Simulation summary

At the r2SCAN level, Ti5Sn [Cmmm] shows an average volume per atom of 17.9 Å³/atom. According to optB86b-vdW, Zr3Te2 [I4/mmm] has a net spin moment of 0.00 μ_B/atom. At the HSE06 level, MgHgTe2 [I-42d] shows a calculated bandgap of 1.57 eV. At the PET-MAD, on structures that it relaxed and DFT didn't level, the (1 0 0) surface plane of Ti7MoN8 [Fm-3m] (remark: on the TiN side of (100), with the saddle 0.10 eV below the gas) shows a dissociative adsorption barrier of gas-phase H2O (MLIP, on MLIP-relaxed structures) of 0.00 eV.